Simulation summary

compound; symmetry; case; method; remark; result
trigonal Mg3HgZn4S8; P3m1; -; r²SCAN; -; energy of formation -1.11 eV per atom
MoSeTe; Cm; -1.5% biaxial strain in the (100) plane, other dimensions held; DFT-LDA; doubtful; mean electron mass 0.47 electron masses
monoclinic Pd2PtCd2S8; C2/m; -; SevenNet-l3i5 (machine-learned potential); -; lowest optical phonon at the zone centre (negative if imaginary) 30.01 cm⁻¹
Au2CuSb4; R-3m; -; GGA-PBEsol; -; energy of formation 0.01 eV per atom
rhombohedral Ti2CuAl2; R3m; uniaxial strain ∥ [0001]: +2%; EAM (force field); -; "energy relative to the unstrained cell 2.034 meV/atom; uniaxial stress, positive in tension 1.945 GPa"
trigonal TiMoReTe6; P3m1; -; rVV10; doubtful; density of states within about 0.2 eV of the Fermi level 0.496 states/eV per atom
full-Heusler ZrCo2Ga; -; -1% (001) biaxial strain; DFT-LDA; -; calculated band gap 0.00 eV
hexagonal NbRu3; P6_3/mmc; -; r²SCAN; -; density of states within about 0.2 eV of the Fermi level 1.293 states/eV per atom